Simulation summary

Bi2FeAlO6 (Fm-3m, cubic) by DFT-PBE -> mean atomic volume 11 Å³/atom
TlI-type SnS, +2.4% uniaxial strain along [001] by rev-vdW-DF2 -> longest S bond length in the first coordination shell 2.926 Å, mean strain normal to the load axis -0.701 %